Calculated properties

Task: estimate the DFT-r2SCAN result for Re2Pd2Ag (No. 164) (face: (0 0 1)).
Answer: area-weighted mean surface energy from the Wulff construction 1.67 J/m^2, proportion of the equilibrium particle surface occupied by the dominant facet type 42 %, flatness of the crystal's equilibrium form 1.61, elongation of the equilibrium crystal shape 1, energy of formation for a particle 5 nanometres in size 0.204 eV/atom and area fraction of {0001} facets in the Wulff shape 42 %

Task: estimate the DFT-r2SCAN result for Al4Si2C5 (No. 166).
Answer: area-weighted mean surface energy from the Wulff construction 1.47 J/m^2, proportion of the equilibrium particle surface occupied by the dominant facet type 53 %, flatness of the crystal's equilibrium form 1.52, elongation of the equilibrium crystal shape 1, sphericity Ψ of the equilibrium particle shape 0.82 and energy of formation for a particle 5 nanometres in size -0.029 eV/atom

Task: estimate the r2SCAN+rVV10 result for LaEuAsSe (P4/mmm) (face: (0 0 1)).
Answer: area-weighted mean surface energy from the Wulff construction 0.70 J/m^2, proportion of the equilibrium particle surface occupied by the dominant facet type 66 %, flatness of the crystal's equilibrium form 1.02, elongation of the equilibrium crystal shape 1, sphericity Ψ of the equilibrium particle shape 0.81 and energy of formation for a particle 5 nanometres in size -1.892 eV/atom

Task: estimate the DFT-PBEsol result for Dy3ScV4O16 (No. 115).
Answer: area-weighted mean surface energy from the Wulff construction 0.67 J/m^2, proportion of the equilibrium particle surface occupied by the dominant facet type 67 %, flatness of the crystal's equilibrium form 1, elongation of the equilibrium crystal shape 1.75, sphericity Ψ of the equilibrium particle shape 0.83 and energy of formation for a particle 5 nanometres in size -2.977 eV/atom

Task: estimate the DFT-r2SCAN result for Zr2N2Te (No. 164).
Answer: area-weighted mean surface energy from the Wulff construction 0.75 J/m^2, flatness of the crystal's equilibrium form 1.17, elongation of the equilibrium crystal shape 1, sphericity Ψ of the equilibrium particle shape 0.87 and energy of formation for a particle 5 nanometres in size -1.538 eV/atom

Q: What does DFT-r2SCAN give for Eu2NF2 (P-3m1) (face: (0 0 1))?
A: The area-weighted mean surface energy from the Wulff construction is 0.51 J/m^2, the proportion of the equilibrium particle surface occupied by the dominant facet type is 55 %, the flatness of the crystal's equilibrium form is 2, the elongation of the equilibrium crystal shape is 1, the sphericity Ψ of the equilibrium particle shape is 0.78 and the energy of formation for a particle 5 nanometres in size is -2.816 eV/atom.

Task: estimate the DFT-r2SCAN result for Ba2MoO5 (No. 62).
Answer: area-weighted mean surface energy from the Wulff construction 0.54 J/m^2, proportion of the equilibrium particle surface occupied by the dominant facet type 48 %, flatness of the crystal's equilibrium form 1.03, elongation of the equilibrium crystal shape 1.68, sphericity Ψ of the equilibrium particle shape 0.87 and energy of formation for a particle 5 nanometres in size -2.747 eV/atom

Task: estimate the DFT-r2SCAN result for InPO4 (No. 141).
Answer: area-weighted mean surface energy from the Wulff construction 0.83 J/m^2, proportion of the equilibrium particle surface occupied by the dominant facet type 58 %, flatness of the crystal's equilibrium form 1, elongation of the equilibrium crystal shape 1.74, sphericity Ψ of the equilibrium particle shape 0.86 and energy of formation for a particle 5 nanometres in size -2.136 eV/atom